Simulation summary

According to DFT-HSE06, rock salt chromium(II) sulfide has a calculated VBM–CBM gap of 0.00 eV.
According to r2SCAN+rVV10, SnMo3SiN5 (space group P2/m, monoclinic) has a calculated VBM–CBM gap of 0.00 eV.
At the PBE0 level, Sr2CaHf3(BO3)6 (space group R3, rhombohedral) shows a calculated VBM–CBM gap of 7.72 eV.
According to r2SCAN+U, ZrTi2O5 (space group C2/m, monoclinic) has a calculated VBM–CBM gap of 1.01 eV.
According to DFT-HSE06, titanium(III) oxide (space group Immm, orthorhombic) has a calculated VBM–CBM gap of 0.40 eV. Measurements on Ti2O3 (phase not stated) find a band gap of 0.2 eV (semiconducting phase below 390 K).
According to r2SCAN+U, CaVSi2O6 (space group C2/c, monoclinic) has a calculated VBM–CBM gap of 2.50 eV.
According to DFT-HSE06, MgIn2GeN4 (space group I-42m, tetragonal) has a calculated VBM–CBM gap of 1.95 eV.
At the DFT-HSE06 level, Hg2Cd3SeS4 (space group I-4m2, tetragonal) shows a calculated VBM–CBM gap of 1.04 eV.
According to DFT-HSE06, wurtzite-kesterite copper zinc germanium sulfide has a calculated VBM–CBM gap of 2.01 eV. As measured, Cu2ZnGeS4 (orthorhombic, Pmn21) has a band gap of 2.1 eV.
At the r2SCAN+U level, Er8Mn3Mo5O28 (space group C2, monoclinic) (remark: 4f levels left out) shows a calculated VBM–CBM gap of 0.77 eV.
At the r2SCAN+U level, CuFeO2 (space group I-42d) shows a calculated VBM–CBM gap of 0.31 eV. In experiments on CuFeO2 (delafossite, R-3m), the band gap is 1.5 eV.
According to DFT-HSE06, BaPdAl2O5 (space group Cmcm, orthorhombic) has a calculated VBM–CBM gap of 4.11 eV.